Task: estimate the r2SCAN meta-GGA result for the calcium selenide CaSe3 (space group No. 7).
Answer: lowest zone-centre optic mode frequency (negative when imaginary) 54.17 cm-1